Computed values

- tetragonal-phase Hf0.5Zr0.5O2 with space group P42/nmc, lattice-matched to the polar phase's (001) plane under -3% biaxial strain, own minimum-energy orientation, cation disorder from a single Hf16Zr16O64 SQS: r2SCAN+rVV10 effective coordination number around Hf 6.5, average bond distance of Hf to its bonded neighbors 2.123 Å, effective coordination number around Zr 6.6, average bond distance of Zr to its bonded neighbors 2.136 Å, effective coordination number around O 3.3, average bond distance of O to its bonded neighbors 2.130 Å